Simulation summary

[r²SCAN with HSE06 band edges] Ag2O3 (Fdd2), interstitial H, in equilibrium with the phases into which the crystal would decompose: formation energy with Fermi level at valence band top (charge +1) = -1.21 eV, formation energy with Fermi level at valence band top (charge 0) = 0.47 eV
[r²SCAN with HSE06 band edges] zinc-blende GeSi, Sn(Ge) defect, at the allowed chemical potentials that minimize its formation energy: formation energy with Fermi level at valence band top (charge 0) = 0.59 eV
[r²SCAN+rVV10 with HSE06 band edges] Ba2CaTe3 (P-3m1), N(Te) defect, 2d site at (1/3, 2/3, 0.86), at the chemical potential limit minimizing the defect formation energy: formation energy with Fermi level at valence band top (charge +2) = 1.91 eV, formation energy with Fermi level at valence band top (charge +1) = 2.48 eV, formation energy with Fermi level at valence band top (charge 0) = 3.07 eV, formation energy with Fermi level at valence band top (charge -1) = 4.10 eV
[r²SCAN with HSE06 band edges] BaTeO3 (P21/m), O vacancy, site 2e at 0.85 0.25 0.89, in the growth that favours it most: formation energy with Fermi level at valence band top (charge +2) = -2.86 eV, formation energy with Fermi level at valence band top (charge +1) = -0.77 eV, formation energy with Fermi level at valence band top (charge 0) = 1.03 eV, formation energy with Fermi level at valence band top (charge -1) = 4.48 eV, formation energy with Fermi level at valence band top (charge -2) = 8.73 eV
[r²SCAN with HSE06 band edges] Cu4CdZnSn2S8 (P-42m), S vacancy, site 4n at 0.26 0.26 0.14, in the growth that favours it most (remark: further charges may be stable): formation energy with Fermi level at valence band top (charge 0) = 0.84 eV
[r²SCAN+rVV10 with HSE06 band edges] HgCdTe2 (Pmn2_1), V(Cd) defect, at the allowed chemical potentials that minimize its formation energy: formation energy with Fermi level at valence band top (charge +3) = 1.79 eV, formation energy with Fermi level at valence band top (charge +2) = 1.31 eV, formation energy with Fermi level at valence band top (charge 0) = 1.22 eV, formation energy with Fermi level at valence band top (charge -2) = 1.81 eV
[r²SCAN with HSE06 band edges] Zn2Si2As3P (C2), V(P) defect, at the allowed chemical potentials that minimize its formation energy (remark: further charges may be stable): formation energy with Fermi level at valence band top (charge +1) = 1.62 eV, formation energy with Fermi level at valence band top (charge 0) = 2.42 eV, formation energy with Fermi level at valence band top (charge -1) = 3.19 eV, formation energy with Fermi level at valence band top (charge -2) = 4.64 eV, formation energy with Fermi level at valence band top (charge -3) = 6.52 eV
[r²SCAN with HSE06 band edges] pyrite-type PtP2 (Pa-3), Pt vacancy, in the growth that favours it most (remark: further charges may be stable): formation energy with Fermi level at valence band top (charge -3) = 7.24 eV, formation energy with Fermi level at valence band top (charge -4) = 8.60 eV
[r²SCAN with HSE06 band edges] Pb4O(BO3)(PO4) (P2_1/c), V(Pb) defect, site 4e, (x, y, z) = (0.27, 0.51, 0.77), μ limit with the lowest defect E_form (remark: further charges may be stable): formation energy with Fermi level at valence band top (charge 0) = 2.86 eV, formation energy with Fermi level at valence band top (charge -2) = 4.74 eV, formation energy with Fermi level at valence band top (charge -3) = 8.43 eV, formation energy with Fermi level at valence band top (charge -4) = 12.50 eV
[r²SCAN+rVV10 with HSE06 band edges] thallium bismuth ditelluride (R-3m), Tl(i) defect, at the allowed chemical potentials that minimize its formation energy: formation energy with Fermi level at valence band top (charge +1) = 0.96 eV, formation energy with Fermi level at valence band top (charge 0) = 1.62 eV
[r²SCAN+rVV10 with HSE06 band edges] RbAuSe (Cmcm), N(Se) defect, at the allowed chemical potentials that minimize its formation energy: formation energy with Fermi level at valence band top (charge +1) = 3.85 eV, formation energy with Fermi level at valence band top (charge 0) = 3.53 eV, formation energy with Fermi level at valence band top (charge -1) = 5.22 eV
[r²SCAN+rVV10 with HSE06 band edges] AgVO3·H2O (Pnma), H(i) defect, at the allowed chemical potentials that minimize its formation energy: formation energy with Fermi level at valence band top (charge +1) = -1.41 eV, formation energy with Fermi level at valence band top (charge 0) = 0.70 eV, formation energy with Fermi level at valence band top (charge -1) = 4.77 eV